{"compound": "orthorhombic SnAu₄Cu₂Pd₃", "space_group": "Pmmm", "method": "r2SCAN+rVV10", "E_f [eV/atom]": -0.2}
{"compound": "hexagonal Sn₃Ti₆N₄", "space_group": "P6̄m2", "method": "r2SCAN", "E_f [eV/atom]": -1.3}
{"compound": "Ti2CF2", "space_group": "R-3m", "method": "r2SCAN+rVV10", "E_f [eV/atom]": -2.4}
{"compound": "trigonal Nb₂Ta₂C₃Sb₂", "space_group": "P3̄m1", "method": "r2SCAN", "E_f [eV/atom]": -0.5}
{"compound": "monoclinic LuO₂H", "space_group": "P2₁/m", "method": "r2SCAN", "E_f [eV/atom]": -2.8}
{"compound": "tetragonal SnCdAg₂Se₄", "space_group": "I4̄", "method": "r2SCAN+rVV10", "E_f [eV/atom]": -0.4, "experimental value": "SnCdAg2Se4 (orthorhombic, Cmc21): formation enthalpy = -300.8 kJ/mol (298 K, EMF)"}
{"compound": "monoclinic Li₂As₇Te₁₂", "space_group": "C2/m", "method": "r2SCAN", "E_f [eV/atom]": -0.1}
{"compound": "cubic Ru₃Zr₄FeTe₄", "space_group": "P4̄3m", "method": "r2SCAN+rVV10", "E_f [eV/atom]": -0.7}
{"compound": "BiCuO2", "space_group": "P2/c", "method": "r2SCAN+U+rVV10", "E_f [eV/atom]": -1.0}
{"compound": "Gd8MnTa7O32", "space_group": "C2", "method": "r2SCAN", "E_f [eV/atom]": -3.4}
{"compound": "rhombohedral Sc₂La₃Si₃O₉N₃", "space_group": "R3̄c", "method": "HSE06", "E_f [eV/atom]": -2.9}
{"compound": "trigonal Al₃₅MnON₃₅", "space_group": "P3m1", "method": "r2SCAN", "E_f [eV/atom]": -1.6}